r2SCAN+rVV10 gives the reaction Si-O + H2S → Si-SH + H-O of one molecule with one Si-O bond in amorphous phase of SiO2 (at one 1.62 Å bond picked as typical, with the attacked Si bonded to 4 O, and the leaving O to 2 Si at an angle of 128° to the bond) (remark: this method missed its lab check on reaction energies; a learned potential made the glass) a free energy of reaction (each gas at 1 bar, 25 °C) of 1.98 eV, a free energy of reaction (each gas at 1 bar, 400 °C) of 2.61 eV and a free energy of reaction (each gas at 1 bar, 900 °C) of 3.40 eV.
DFT (r2SCAN) gives Si on Hf's site next to Sn on Hf's site in monoclinic HfO2 [P21/c] (charge +1, C1 symmetry, local vibrational mode: the 2nd highest of 3) a share of the mode's kinetic energy (on an O 1.66 Å from the defect's Si, the higher in share of 2 such) of 0.41, a share of the mode's kinetic energy (on the defect's Si) of 0.29, a share of the mode's kinetic energy (on an O 1.64 Å from the defect's Si) of 0.12, a share of the mode's kinetic energy (on an O 1.68 Å from the defect's Si) of 0.06 and a share of the mode's kinetic energy (on an O 1.66 Å from the defect's Si, the lower in share of 2 such) of 0.05.
DFT (r2SCAN) gives an O atom (bonded to 1 In, 1 Ga and 1 Zn; 2.80 Å from the defect) at an O vacancy holding one H (charge -1; as H on metal; the missing O was bonded to 2 Ga and 1 Zn; nearest metals Ga at 1.8 Å, Zn at 1.9 Å, Ga at 2.7 Å, Ga at 3.1 Å and Ga at 3.4 Å) in amorphous phase of In-Ga-Zn-O with 1:1:4 cation stoichiometry (remark: such values missed their lab check; a learned potential made the glass; it may ionize in a larger cell; metals trap two of the electrons, and in HSE06 such forms are almost never as stable as charge +1) a quadrupole coupling C_Q of ¹⁷O of 5.32 MHz and a field-gradient asymmetry η of 0.41.
DFT (r2SCAN) gives interstitial B at the Σ3 (112)[1-10] symmetric tilt grain boundary in CsCl-type RuAl (1.15 solute atoms per nm²) a shortest B-Ru distance of 1.97 Å, a shortest B-Al distance of 2.07 Å, a Bader charge of the B solute of -0.86 e and an expansion normal to the boundary, relative to the clean one of 0.08 Å.
rev-vdW-DF2 gives the reaction N2H4* → NH2NH* + H* on Cu(111) (remark: this method missed its lab check) an activation barrier from the adsorbed reactant of 1.27 eV and an energy of the transition state relative to the gas-phase reactant of 0.47 eV.
ωB97M-V//ωB97X-D3(BJ) predicts that the gas-phase dissociation Mo(acac)2⁻ (rearranged) → Mo(acac)⁻ + acac (acac: acetylacetonato) (remark: not checked against measurements; a ground state's spin is unsure; spin-contaminated) has a dissociation energy at 0 K of 5.32 eV.
PBEsol (partly with r2SCAN force constants) + T-matrix and Boltzmann transport predicts that a vacancy on C's site in 3C-SiC [F-43m] (charge +2, no free-carrier scattering, 1e20 defects/cm³) (remark: the same calculation in r2SCAN missed its lab check on dopants that give free carriers; the defect's scattering is probably a little low; may not be converged in the phonon mesh; from a small supercell, whose images affect the defect strongly; a lower structure may have been missed; this charge state may not be the stable one) has a lattice thermal conductivity at 200 K of 309 W/(m K), a lattice thermal conductivity at 400 K of 162 W/(m K) and a lattice thermal conductivity at 600 K of 114 W/(m K).
RPBE//rev-vdW-DF2 gives *NH3 → *NH2 + *H on NH*-precovered Rh(111), 7.9 NH* nm⁻² (1.01 nm² cell) (remark: the layer rearranges into a higher form than its reference, and a lower one may exist; it binds differently on the clean surface) an energy of the transition state less that on the clean surface, both relative to the gas of 0.83 eV.
r2SCAN on r2SCAN+rVV10 geometries predicts that a surface Zn atom (bonded to 3 O, and to O of the adsorbate; 1.4 Å below the adsorbate-free surface's top heavy atom) beside the adsorbed product of the step O-GaEt2* + H2O → O-GaEt(OH)* + C2H6 (earlier: GaEt3 binds at O-H and loses Et as C2H6) on ZnO(0001) (wurtzite, hydroxylated, 5.6 bridging OH/nm²) (coverage 0.92 per nm²) (remark: the slab has an unscreened polarization field; the product may have lower forms) has a Bader charge of Zn (ground state) of 1.28 e and a Bader charge of Zn (with the core hole, counting its charge) of 1.88 e.
rev-vdW-DF2 predicts that an acac adlayer on Al/Ni-terminated NiAl(110) (1.64 nm² cell, acac: acetylacetonate) has a work function (0.6 per nm²) of 4.34 eV, a mean Bader charge per adsorbate (0.6 per nm²) of -2.07 e, a work function (1.2 per nm²) of 3.70 eV, a mean Bader charge per adsorbate (1.2 per nm²) of -0.99 e, a work function (1.8 per nm²) of 3.40 eV and a mean Bader charge per adsorbate (1.8 per nm²) of -1.00 e.
r2SCAN on r2SCAN+rVV10 geometries predicts that a surface O atom (bonded to Zn and Ga, and to Si of the adsorbate; 0.5 Å below the adsorbate-free surface's top heavy atom) beside intact adsorbed Si(OEt)4 on InGaZnO4 (amorphous, 6.9 surface OH per nm²) (coverage 0.86 per nm²) (remark: one small patch, and a learned potential made the glass; the surface is metastable, as it has a lower form; partly dissociated, with a bond stretched by over 18%; a bond of the surface opens) has a Bader charge of O (ground state) of -1.45 e and a Bader charge of O (with the core hole, counting its charge) of -0.87 e.
RPBE on rescaled r2SCAN geometries gives an extra N atom in amorphous W2N (in one cell, at the most stable site, with nearby atoms W 2.10, W 2.12, W 2.12, W 2.16, W 2.21, W 2.22 Å away, without zero-point energy) (remark: not checked against measurements; a learned potential made the glass) a solution energy at the most stable site (per atom, from N2 gas) of -0.94 eV.
CCSD(T)//ωB97X-D3(BJ) gives the gas-phase dissociative ionization e⁻ + ZrOBr → ZrO + Br⁺ + 2 e⁻ (remark: not checked against measurements; some of this molecule's thresholds have a large triples correction; a ground state's spin is unsure) a thermochemical threshold energy at 0 K of 15.75 eV.
harmonic transition-state theory on optB88-vdW//rev-vdW-DF2 gives the Ti(NH2)Br* fragmentation step giving TiBr* + NH2* on a TiN(100) slab with an N/Ti mixed termination (remark: the same calculation in rev-vdW-DF2 missed its lab check on barriers) a log10 of the forward rate constant in s⁻¹ (200 °C) of -7.2, a log10 of the forward rate constant in s⁻¹ (300 °C) of -3.7, a log10 of the forward rate constant in s⁻¹ (400 °C) of -1.2 and a log10 of the backward rate constant in s⁻¹ (300 °C, per site at unit coverages) of 11.8.
HSE06 ΔSCF on r2SCAN geometries gives a Ga atom (neighbours O at 1.85, 1.89, 1.89 and 2.02 Å; H at 1.76 Å; nearest metal In at 2.91 Å; 1.76 Å from the defect) at interstitial H (charge -1; as H on metal; nearest metals Ga at 1.8 Å, In at 2.0 Å, In at 2.7 Å, In at 3.1 Å and In at 3.4 Å) in amorphous indium-gallium oxide (1:1 In:Ga) (remark: not checked against measurements; a learned potential made the glass; usually not the lowest form at this charge; includes a lasting rearrangement of the glass; without the cell's charged background, about 0.2 eV higher per unit of positive charge) a core-level Ga 2p binding-energy shift (relative to its element's mean in the defect-free film) of -0.42 eV.
HSE06-D3//r2SCAN+rVV10 gives AlMe2Cl adsorbed on Si0.5Ge0.5(100)-(2×1), with one Cl on each dimer atom (coverage 0.82 per nm², reacted: split into AlCH3Cl2 (with Cl from the surface, on Cl) and CH3 (on Si), 1 Al-C bond opened) (remark: not checked against measurements; one random arrangement of the alloy; counts from the monomer, though the vapour can be largely dimers; other products may be lower) a reactive adsorption energy from the gas (negative if exothermic) of -1.53 eV.